At the DFT (r2SCAN) level, Cs2LiScBr6 [Fm-3m] shows a magnetic moment of 0.00 μB/atom.
According to r2SCAN+rVV10, HgIn2SeS3 [Imm2] has a magnetic moment of 0.00 μB/atom.
At the DFT (r2SCAN) level, MnCr2Se3S [Cm] shows a magnetic moment of 0.00 μB/atom.
At the hybrid DFT (HSE06) level, CsZn2(BO3)F2 [R32] shows a magnetic moment of 0.00 μB/atom.